Simulation summary

Q: What does DFT (r2SCAN) give for H_i–O_i in 4H-CSi (4H polytype, charge -1, Cs symmetry, local vibrational mode: the highest of 4, mainly a stretch of Si-H) (remark: the structure may be metastable in r2SCAN)?
A: The change in harmonic wavenumber upon deuteration at the defect's H site is -606.6 cm-1 and the harmonic frequency ratio r = ω(H)/ω(D) for deuterium substitution of the defect's hydrogen is 1.396.

Task: estimate the DFT (r2SCAN) result for N_O–H_i in monoclinic HfO2 (P2_1/c) (charge +2, at a 3-fold site of O, C1 symmetry, local vibrational mode: the highest of 3, mainly a stretch of N-H).
Answer: change in harmonic wavenumber upon deuteration at the defect's H site -916.3 cm-1, harmonic frequency ratio r = ω(H)/ω(D) for deuterium substitution of the defect's hydrogen 1.369 and harmonic ¹⁴N → ¹⁵N isotope shift for the defect N atom -7.4 cm-1